- GeSi₅C₆ (P4̄m2): HSE06 calculated smallest direct gap 2.22 eV, calculated Eg^SOC 2.20 eV
- Sb2AsSe2 (C2/m): the study of doping limits (r2SCAN+rVV10, against HSE06's band edges) p-type Fermi-level pinning energy above the valence-band maximum -0.27 eV